DFT results

At the EAM (force field) level, TiCoCu2 [#123] (remark: doubtful: the cell and its end members may not have kept one structure) shows a formation energy referenced to the Pm-3m phases of TiCu3 and TiCo3 of 5.480 meV atom⁻¹.